Relaxed structures from a DFT study of CH2CCHC(CH2)O adsorbed on Al/Cu-terminated η2-CuAl(001) (axes b < c < a)

They can include metastable forms and reference structures, such as a clean host or a free molecule. Learned potentials proposed many of the starting structures, and made any amorphous part.

A slab (Al60C5Cu55H5O), relaxed in rev-vdW-DF2 with the first 80 atoms held:
126
Lattice="11.861 0 0 -5.7262 10.3872 0 0 0 27.5" pbc="T T F"
Al 3.222 1.439 6
Cu 5.719 1.651 6.026
Al -0.295 3.516 6
Cu 2.202 3.728 6.026
Al 8.048 5.594 6
Cu -1.315 5.806 6.026
Al 4.531 7.671 6
Cu 7.028 7.883 6.026
Al 1.013 9.749 6
Cu 3.511 9.961 6.026
Al 8.217 1.863 6.053
Al 4.699 3.94 6.053
Al 1.182 6.018 6.053
Al -2.335 8.095 6.053
Al 6.008 10.173 6.053
Cu 1.074 1.818 7.314
Cu 9.417 3.895 7.314
Cu 5.9 5.973 7.314
Cu 2.382 8.05 7.314
Cu -1.135 10.128 7.314
Cu 10.333 1.429 7.399
Cu 6.815 3.507 7.399
Cu 3.298 5.584 7.399
Cu -0.219 7.662 7.399
Cu -3.737 9.739 7.399
Al 5.745 1.694 8.638
Al 2.228 3.772 8.638
Al -1.29 5.849 8.638
Al 7.054 7.926 8.638
Al 3.536 10.004 8.638
Al 2.954 0.985 8.86
Al -0.563 3.063 8.86
Al 7.78 5.14 8.86
Al 4.263 7.217 8.86
Al 0.745 9.295 8.86
Al 0.163 0.276 9.083
Al 8.507 2.353 9.083
Al 4.989 4.431 9.083
Al 1.472 6.508 9.083
Al -2.046 8.586 9.083
Cu 7.436 0.541 10.321
Cu 3.919 2.618 10.321
Cu 0.401 4.696 10.321
Cu -3.116 6.773 10.321
Cu 5.227 8.851 10.321
Cu 4.834 0.152 10.406
Cu 1.317 2.229 10.406
Cu -2.201 4.307 10.406
Cu 6.143 6.384 10.406
Cu 2.625 8.462 10.406
Al 9.552 0.107 11.668
Cu 0.189 0.319 11.694
Al 2.686 0.531 11.72
Al 6.035 2.185 11.668
Cu 8.532 2.397 11.694
Al -0.832 2.608 11.72
Al 2.517 4.262 11.668
Cu 5.015 4.474 11.694
Al 7.512 4.686 11.72
Al -1 6.34 11.668
Cu 1.497 6.551 11.694
Al 3.995 6.763 11.72
Al -4.518 8.417 11.668
Cu -2.02 8.629 11.694
Al 0.477 8.841 11.72
Cu 7.404 0.486 12.982
Cu 3.886 2.564 12.982
Cu 0.369 4.641 12.982
Cu -3.148 6.718 12.982
Cu 5.195 8.796 12.982
Cu 4.802 0.097 13.067
Cu 1.284 2.175 13.067
Cu -2.233 4.252 13.067
Cu 6.111 6.33 13.067
Cu 2.593 8.407 13.067
Al 0.214 0.362 14.305
Al 8.557 2.44 14.305
Al 5.04 4.517 14.305
Al 1.523 6.595 14.305
Al -1.995 8.672 14.305
Al 5.784 1.746 14.539
Al 2.273 3.849 14.541
Al -1.232 5.914 14.515
Al 7.108 7.959 14.533
Al 3.533 10.061 14.552
Al 7.827 5.159 14.728
Al 0.744 9.305 14.675
Al 2.977 1.037 14.753
Al -0.53 3.112 14.756
Al 4.25 7.253 14.769
Cu 10.271 1.274 16.043
Cu 5.457 9.217 15.97
Cu -3.863 9.618 16.043
Cu 6.716 3.372 16.064
Cu 3.184 5.47 16.117
Cu -2.846 7.183 16.117
Cu -0.274 7.493 16.072
Cu 7.698 0.999 16.202
Cu 4.147 3.056 16.185
Cu 0.654 5.099 16.183
Al 8.921 3.041 17.13
Al 5.431 5.2 17.102
Al -1.649 9.286 17.065
Cu 0.802 9.47 17.09
Cu 7.884 5.285 17.221
Cu 2.969 1.105 17.268
Al 5.475 1.306 17.295
Cu -0.479 3.145 17.261
Al 1.947 3.309 17.291
Al -1.512 5.443 17.295
Cu 4.397 7.405 17.258
Al 1.792 7.098 17.433
Al 6.964 7.614 17.441
Al 3.358 9.783 17.448
Al 0.405 0.739 17.49
O 5.695 10.204 18.872
C 3.4 8.506 19.008
C 5.847 8.975 19.326
C 2.2 7.696 19.35
C 7.135 8.383 19.431
C 4.661 8.154 19.497
H -3.867 9.054 19.52
H 1.348 8.307 19.686
H 7.196 7.473 20.037
H 2.4 6.891 20.078
H 4.779 7.283 20.157

A slab (Al60C5Cu55H5O), relaxed in rev-vdW-DF2 with the first 80 atoms held:
126
Lattice="11.861 0 0 -5.7262 10.3872 0 0 0 27.5" pbc="T T F"
Al 3.222 1.439 6
Cu 5.719 1.651 6.026
Al -0.295 3.516 6
Cu 2.202 3.728 6.026
Al 8.048 5.594 6
Cu -1.315 5.806 6.026
Al 4.531 7.671 6
Cu 7.028 7.883 6.026
Al 1.013 9.749 6
Cu 3.511 9.961 6.026
Al 8.217 1.863 6.053
Al 4.699 3.94 6.053
Al 1.182 6.018 6.053
Al -2.335 8.095 6.053
Al 6.008 10.173 6.053
Cu 1.074 1.818 7.314
Cu 9.417 3.895 7.314
Cu 5.9 5.973 7.314
Cu 2.382 8.05 7.314
Cu -1.135 10.128 7.314
Cu 10.333 1.429 7.399
Cu 6.815 3.507 7.399
Cu 3.298 5.584 7.399
Cu -0.219 7.662 7.399
Cu -3.737 9.739 7.399
Al 5.745 1.694 8.638
Al 2.228 3.772 8.638
Al -1.29 5.849 8.638
Al 7.054 7.926 8.638
Al 3.536 10.004 8.638
Al 2.954 0.985 8.86
Al -0.563 3.063 8.86
Al 7.78 5.14 8.86
Al 4.263 7.217 8.86
Al 0.745 9.295 8.86
Al 0.163 0.276 9.083
Al 8.507 2.353 9.083
Al 4.989 4.431 9.083
Al 1.472 6.508 9.083
Al -2.046 8.586 9.083
Cu 7.436 0.541 10.321
Cu 3.919 2.618 10.321
Cu 0.401 4.696 10.321
Cu -3.116 6.773 10.321
Cu 5.227 8.851 10.321
Cu 4.834 0.152 10.406
Cu 1.317 2.229 10.406
Cu -2.201 4.307 10.406
Cu 6.143 6.384 10.406
Cu 2.625 8.462 10.406
Al 9.552 0.107 11.668
Cu 0.189 0.319 11.694
Al 2.686 0.531 11.72
Al 6.035 2.185 11.668
Cu 8.532 2.397 11.694
Al -0.832 2.608 11.72
Al 2.517 4.262 11.668
Cu 5.015 4.474 11.694
Al 7.512 4.686 11.72
Al -1 6.34 11.668
Cu 1.497 6.551 11.694
Al 3.995 6.763 11.72
Al -4.518 8.417 11.668
Cu -2.02 8.629 11.694
Al 0.477 8.841 11.72
Cu 7.404 0.486 12.982
Cu 3.886 2.564 12.982
Cu 0.369 4.641 12.982
Cu -3.148 6.718 12.982
Cu 5.195 8.796 12.982
Cu 4.802 0.097 13.067
Cu 1.284 2.175 13.067
Cu -2.233 4.252 13.067
Cu 6.111 6.33 13.067
Cu 2.593 8.407 13.067
Al 0.214 0.362 14.305
Al 8.557 2.44 14.305
Al 5.04 4.517 14.305
Al 1.523 6.595 14.305
Al -1.995 8.672 14.305
Al 5.803 1.756 14.518
Al 2.277 3.809 14.534
Al -1.273 5.919 14.525
Al 7.085 7.976 14.534
Al 3.581 10.083 14.542
Al 2.999 1.002 14.718
Al 7.778 5.149 14.676
Al 4.281 7.264 14.745
Al -0.575 3.111 14.783
Al 0.777 9.333 14.761
Cu 0.649 5.08 16.001
Cu 10.219 1.319 16.123
Cu 4.185 3.02 16.119
Cu 6.761 3.332 16.077
Cu 3.175 5.454 16.05
Cu -0.283 7.482 16.078
Cu -3.833 9.592 16.05
Cu 7.695 0.951 16.193
Cu -2.873 7.219 16.165
Cu 5.458 9.285 16.176
Al 0.605 1.01 17.098
Al 5.37 5.109 17.095
Cu 7.82 5.3 17.098
Al -1.63 9.25 17.125
Cu 3.069 1.092 17.206
Cu 4.287 7.335 17.246
Al 5.519 1.283 17.294
Cu -0.38 3.234 17.262
Al 6.779 7.522 17.286
Cu 0.828 9.385 17.26
Al 3.254 9.534 17.288
Al -1.536 5.555 17.36
Al 8.841 2.957 17.468
Al 2.158 3.381 17.456
Al 1.723 6.976 17.512
C -1.338 4.352 18.969
O 2.308 4.085 19.144
C -0.047 3.95 19.346
C 1.182 4.752 19.331
C 9.336 3.534 19.371
C 1.252 6.165 19.465
H 8.513 4.146 19.771
H 0.084 3.032 19.943
H 2.192 6.498 19.926
H 0.359 6.665 19.851
H 9.583 2.724 20.079

A slab (Al60C5Cu55H5O), relaxed in rev-vdW-DF2 with the first 80 atoms held:
126
Lattice="11.861 0 0 -5.7262 10.3872 0 0 0 27.5" pbc="T T F"
Al 3.222 1.439 6
Cu 5.719 1.651 6.026
Al -0.295 3.516 6
Cu 2.202 3.728 6.026
Al 8.048 5.594 6
Cu -1.315 5.806 6.026
Al 4.531 7.671 6
Cu 7.028 7.883 6.026
Al 1.013 9.749 6
Cu 3.511 9.961 6.026
Al 8.217 1.863 6.053
Al 4.699 3.94 6.053
Al 1.182 6.018 6.053
Al -2.335 8.095 6.053
Al 6.008 10.173 6.053
Cu 1.074 1.818 7.314
Cu 9.417 3.895 7.314
Cu 5.9 5.973 7.314
Cu 2.382 8.05 7.314
Cu -1.135 10.128 7.314
Cu 10.333 1.429 7.399
Cu 6.815 3.507 7.399
Cu 3.298 5.584 7.399
Cu -0.219 7.662 7.399
Cu -3.737 9.739 7.399
Al 5.745 1.694 8.638
Al 2.228 3.772 8.638
Al -1.29 5.849 8.638
Al 7.054 7.926 8.638
Al 3.536 10.004 8.638
Al 2.954 0.985 8.86
Al -0.563 3.063 8.86
Al 7.78 5.14 8.86
Al 4.263 7.217 8.86
Al 0.745 9.295 8.86
Al 0.163 0.276 9.083
Al 8.507 2.353 9.083
Al 4.989 4.431 9.083
Al 1.472 6.508 9.083
Al -2.046 8.586 9.083
Cu 7.436 0.541 10.321
Cu 3.919 2.618 10.321
Cu 0.401 4.696 10.321
Cu -3.116 6.773 10.321
Cu 5.227 8.851 10.321
Cu 4.834 0.152 10.406
Cu 1.317 2.229 10.406
Cu -2.201 4.307 10.406
Cu 6.143 6.384 10.406
Cu 2.625 8.462 10.406
Al 9.552 0.107 11.668
Cu 0.189 0.319 11.694
Al 2.686 0.531 11.72
Al 6.035 2.185 11.668
Cu 8.532 2.397 11.694
Al -0.832 2.608 11.72
Al 2.517 4.262 11.668
Cu 5.015 4.474 11.694
Al 7.512 4.686 11.72
Al -1 6.34 11.668
Cu 1.497 6.551 11.694
Al 3.995 6.763 11.72
Al -4.518 8.417 11.668
Cu -2.02 8.629 11.694
Al 0.477 8.841 11.72
Cu 7.404 0.486 12.982
Cu 3.886 2.564 12.982
Cu 0.369 4.641 12.982
Cu -3.148 6.718 12.982
Cu 5.195 8.796 12.982
Cu 4.802 0.097 13.067
Cu 1.284 2.175 13.067
Cu -2.233 4.252 13.067
Cu 6.111 6.33 13.067
Cu 2.593 8.407 13.067
Al 0.214 0.362 14.305
Al 8.557 2.44 14.305
Al 5.04 4.517 14.305
Al 1.523 6.595 14.305
Al -1.995 8.672 14.305
Al 5.774 1.768 14.516
Al -1.244 5.925 14.52
Al 7.098 7.994 14.523
Al 2.262 3.821 14.563
Al 3.563 10.036 14.557
Al 2.963 0.992 14.668
Al 7.817 5.18 14.736
Al 0.748 9.344 14.746
Al -0.53 3.125 14.782
Al 4.309 7.243 14.751
Cu 10.248 1.311 15.967
Cu 6.737 3.37 16.041
Cu 7.706 0.941 16.101
Cu 3.202 5.457 16.09
Cu -0.277 7.509 16.077
Cu 5.464 9.282 16.123
Cu -3.837 9.597 16.084
Cu 4.174 3.077 16.168
Cu 0.666 5.103 16.207
Cu -2.852 7.204 16.169
Cu 3.074 1.116 17.08
Al 5.401 5.15 17.12
Al -1.593 9.297 17.089
Cu 7.849 5.288 17.229
Al -1.569 5.368 17.246
Al 1.918 7.259 17.157
Al 5.539 1.312 17.259
Cu -0.543 3.151 17.273
Cu 4.346 7.421 17.256
Al 6.82 7.559 17.3
Cu 0.897 9.463 17.261
Al 0.519 0.809 17.397
Al 8.773 2.928 17.401
Al 2.063 3.448 17.464
Al 3.441 9.81 17.558
O 9.955 0.34 18.949
C 0.446 2.002 19.033
C 9.844 1.587 19.359
C 8.579 2.227 19.433
C 1.639 2.822 19.372
H 7.696 1.591 19.536
C -0.807 2.371 19.528
H 2.506 2.219 19.687
H 8.546 3.163 20
H 1.442 3.622 20.105
H -0.905 3.251 20.18

A slab (Al60C5Cu55H5O), relaxed in rev-vdW-DF2 with the first 80 atoms held:
126
Lattice="11.861 0 0 -5.7262 10.3872 0 0 0 27.5" pbc="T T F"
Al 3.222 1.439 6
Cu 5.719 1.651 6.026
Al -0.295 3.516 6
Cu 2.202 3.728 6.026
Al 8.048 5.594 6
Cu -1.315 5.806 6.026
Al 4.531 7.671 6
Cu 7.028 7.883 6.026
Al 1.013 9.749 6
Cu 3.511 9.961 6.026
Al 8.217 1.863 6.053
Al 4.699 3.94 6.053
Al 1.182 6.018 6.053
Al -2.335 8.095 6.053
Al 6.008 10.173 6.053
Cu 1.074 1.818 7.314
Cu 9.417 3.895 7.314
Cu 5.9 5.973 7.314
Cu 2.382 8.05 7.314
Cu -1.135 10.128 7.314
Cu 10.333 1.429 7.399
Cu 6.815 3.507 7.399
Cu 3.298 5.584 7.399
Cu -0.219 7.662 7.399
Cu -3.737 9.739 7.399
Al 5.745 1.694 8.638
Al 2.228 3.772 8.638
Al -1.29 5.849 8.638
Al 7.054 7.926 8.638
Al 3.536 10.004 8.638
Al 2.954 0.985 8.86
Al -0.563 3.063 8.86
Al 7.78 5.14 8.86
Al 4.263 7.217 8.86
Al 0.745 9.295 8.86
Al 0.163 0.276 9.083
Al 8.507 2.353 9.083
Al 4.989 4.431 9.083
Al 1.472 6.508 9.083
Al -2.046 8.586 9.083
Cu 7.436 0.541 10.321
Cu 3.919 2.618 10.321
Cu 0.401 4.696 10.321
Cu -3.116 6.773 10.321
Cu 5.227 8.851 10.321
Cu 4.834 0.152 10.406
Cu 1.317 2.229 10.406
Cu -2.201 4.307 10.406
Cu 6.143 6.384 10.406
Cu 2.625 8.462 10.406
Al 9.552 0.107 11.668
Cu 0.189 0.319 11.694
Al 2.686 0.531 11.72
Al 6.035 2.185 11.668
Cu 8.532 2.397 11.694
Al -0.832 2.608 11.72
Al 2.517 4.262 11.668
Cu 5.015 4.474 11.694
Al 7.512 4.686 11.72
Al -1 6.34 11.668
Cu 1.497 6.551 11.694
Al 3.995 6.763 11.72
Al -4.518 8.417 11.668
Cu -2.02 8.629 11.694
Al 0.477 8.841 11.72
Cu 7.404 0.486 12.982
Cu 3.886 2.564 12.982
Cu 0.369 4.641 12.982
Cu -3.148 6.718 12.982
Cu 5.195 8.796 12.982
Cu 4.802 0.097 13.067
Cu 1.284 2.175 13.067
Cu -2.233 4.252 13.067
Cu 6.111 6.33 13.067
Cu 2.593 8.407 13.067
Al 0.214 0.362 14.305
Al 8.557 2.44 14.305
Al 5.04 4.517 14.305
Al 1.523 6.595 14.305
Al -1.995 8.672 14.305
Al 5.781 1.761 14.519
Al 2.278 3.85 14.537
Al 7.061 8.005 14.532
Al 3.581 10.072 14.515
Al -1.223 5.887 14.55
Al 2.983 1.027 14.745
Al 7.784 5.154 14.725
Al 4.258 7.265 14.725
Al 0.769 9.336 14.741
Al -0.508 3.099 14.75
Cu 6.685 3.354 16.047
Cu -2.879 7.151 15.99
Cu 10.255 1.287 16.051
Cu 3.251 5.428 16.105
Cu -0.346 7.548 16.079
Cu -3.78 9.569 16.079
Cu 7.688 0.96 16.159
Cu 4.181 3.066 16.202
Cu 0.636 5.159 16.219
Cu 5.517 9.299 16.192
Al 0.59 0.99 17.104
Al 8.927 3.056 17.092
Cu 7.888 5.21 17.148
Al 1.907 7.223 17.09
Cu 3.034 1.131 17.231
Cu 4.416 7.365 17.192
Cu 0.815 9.425 17.236
Al 5.477 1.238 17.261
Cu -0.494 3.239 17.252
Al 1.985 3.391 17.308
Al 3.311 9.593 17.28
Al 5.415 5.123 17.442
Al 6.916 7.561 17.397
Al -1.535 5.529 17.503
Al -1.734 9.164 17.511
C 7.279 5.643 18.98
O -1.818 6.348 19.092
C -2.708 7.28 19.347
H 6.114 3.888 19.394
C 7.719 6.971 19.373
C 6.167 4.981 19.52
C -2.212 8.606 19.522
H -2.926 9.347 19.898
H -1.221 8.662 19.987
H 7.185 7.512 20.172
H 5.627 5.368 20.394

A slab (Al60C5Cu55H5O), relaxed in rev-vdW-DF2 with the first 80 atoms held:
126
Lattice="11.861 0 0 -5.7262 10.3872 0 0 0 27.5" pbc="T T F"
Al 3.222 1.439 6
Cu 5.719 1.651 6.026
Al -0.295 3.516 6
Cu 2.202 3.728 6.026
Al 8.048 5.594 6
Cu -1.315 5.806 6.026
Al 4.531 7.671 6
Cu 7.028 7.883 6.026
Al 1.013 9.749 6
Cu 3.511 9.961 6.026
Al 8.217 1.863 6.053
Al 4.699 3.94 6.053
Al 1.182 6.018 6.053
Al -2.335 8.095 6.053
Al 6.008 10.173 6.053
Cu 1.074 1.818 7.314
Cu 9.417 3.895 7.314
Cu 5.9 5.973 7.314
Cu 2.382 8.05 7.314
Cu -1.135 10.128 7.314
Cu 10.333 1.429 7.399
Cu 6.815 3.507 7.399
Cu 3.298 5.584 7.399
Cu -0.219 7.662 7.399
Cu -3.737 9.739 7.399
Al 5.745 1.694 8.638
Al 2.228 3.772 8.638
Al -1.29 5.849 8.638
Al 7.054 7.926 8.638
Al 3.536 10.004 8.638
Al 2.954 0.985 8.86
Al -0.563 3.063 8.86
Al 7.78 5.14 8.86
Al 4.263 7.217 8.86
Al 0.745 9.295 8.86
Al 0.163 0.276 9.083
Al 8.507 2.353 9.083
Al 4.989 4.431 9.083
Al 1.472 6.508 9.083
Al -2.046 8.586 9.083
Cu 7.436 0.541 10.321
Cu 3.919 2.618 10.321
Cu 0.401 4.696 10.321
Cu -3.116 6.773 10.321
Cu 5.227 8.851 10.321
Cu 4.834 0.152 10.406
Cu 1.317 2.229 10.406
Cu -2.201 4.307 10.406
Cu 6.143 6.384 10.406
Cu 2.625 8.462 10.406
Al 9.552 0.107 11.668
Cu 0.189 0.319 11.694
Al 2.686 0.531 11.72
Al 6.035 2.185 11.668
Cu 8.532 2.397 11.694
Al -0.832 2.608 11.72
Al 2.517 4.262 11.668
Cu 5.015 4.474 11.694
Al 7.512 4.686 11.72
Al -1 6.34 11.668
Cu 1.497 6.551 11.694
Al 3.995 6.763 11.72
Al -4.518 8.417 11.668
Cu -2.02 8.629 11.694
Al 0.477 8.841 11.72
Cu 7.404 0.486 12.982
Cu 3.886 2.564 12.982
Cu 0.369 4.641 12.982
Cu -3.148 6.718 12.982
Cu 5.195 8.796 12.982
Cu 4.802 0.097 13.067
Cu 1.284 2.175 13.067
Cu -2.233 4.252 13.067
Cu 6.111 6.33 13.067
Cu 2.593 8.407 13.067
Al 0.214 0.362 14.305
Al 8.557 2.44 14.305
Al 5.04 4.517 14.305
Al 1.523 6.595 14.305
Al -1.995 8.672 14.305
Al -1.248 5.942 14.519
Al 7.092 7.984 14.535
Al 3.572 10.069 14.522
Al 5.797 1.725 14.563
Al 2.201 3.767 14.625
Al 2.969 1.002 14.722
Al 4.284 7.252 14.673
Al -0.589 3.134 14.751
Al 7.807 5.18 14.762
Al 0.789 9.316 14.754
Cu 3.221 5.46 15.943
Cu 10.243 1.288 16.05
Cu 4.137 3.009 16
Cu 6.681 3.384 16.094
Cu 0.657 5.102 16.112
Cu -0.246 7.484 16.119
Cu 5.502 9.298 16.148
Cu -3.807 9.572 16.079
Cu 7.682 0.969 16.191
Cu -2.854 7.182 16.188
Al 0.611 1.029 17.066
Al 8.912 3.045 17.113
Cu 4.382 7.358 17.11
Al -1.562 9.31 17.107
Cu 3.097 1.101 17.169
Cu -0.448 3.2 17.27
Cu 7.81 5.259 17.28
Al -1.516 5.422 17.283
Al 6.792 7.479 17.273
Cu 0.869 9.414 17.263
Al 3.3 9.554 17.26
Al 5.202 5.003 17.396
Al 1.925 7.045 17.436
Al 5.62 1.434 17.529
Al 1.946 3.538 17.81
O 3.053 2.377 18.903
C 2.715 4.931 19.067
C 4.142 3.007 19.322
C 4.051 4.456 19.356
C 2.13 6.139 19.444
C 5.323 2.215 19.499
H 1.031 6.143 19.519
H 6.197 2.751 19.887
H 5.134 1.265 20.019
H 4.723 4.974 20.058
H 2.634 6.84 20.123
